C at an interstitial site of the asymmetric (1 -5 5)/(-7 -1 1) grain boundary (Σ17, 61.9°) in fluorite CoSi2 (rank 35 among 107 sites, lowest MLIP energy first, solute density 0.99 nm⁻²) was studied in PBEsol + Landauer transport (remark: the same calculation in r2SCAN missed its lab check on pure metals' clean boundaries; it moved off that site as it relaxed; may depend on the cell's size; may not be converged), where its solute contribution to the specific grain boundary resistance equals 0.21 fΩ m², its area-normalized resistance equals 3.07 fΩ m², its average electron reflection coefficient, incident from the (1 -5 5) grain equals 71.3 %, its average electron reflection coefficient, incident from the (-7 -1 1) grain equals 71.1 % and its areal Landauer conductance equals 0.2316 ×10¹⁵ S/m².